Computed values

Within DFT (LDA), AlSiTe (R-3m) is found to have an electron band mass of 0.59 m0.

B3PAsSb (#8) was studied in PBEsol+D3(BJ), where its electron band mass equals 0.28 m0.

Within DFT (r2SCAN), KNaGe2As2 (#156) (remark: doubtful) is found to have an electron band mass of 0.27 m0.

Within r2SCAN-L, K2HgSeTe (#11) is found to have an electron band mass of 0.22 m0.

SrMnF6 (#166) was studied in DFT (r2SCAN) (remark: doubtful), where its electron band mass equals 2.24 m0.

Mg3Zn5CdSe9 (#157) was studied in DFT (r2SCAN), where its electron band mass equals 0.14 m0.

CsAlTe2 (C2/c) was studied in DFT (r2SCAN), where its electron band mass equals 0.70 m0.

Within hybrid DFT (HSE06), Rb2Pt4Se3S3 (P1) is found to have an electron band mass of 0.43 m0.

Within WC, MgNbRuAl (#216) is found to have an electron band mass of 0.29 m0.

SnHgS2 (#166) was studied in rMS-RPBEl, where its electron band mass equals 0.29 m0.

Within DFT (r2SCAN), Ba4SrCaO6 (#12) is found to have an electron band mass of 0.52 m0.

Within mBEEF, Rb2ScSbTe4 (#10) is found to have an electron band mass of 0.24 m0.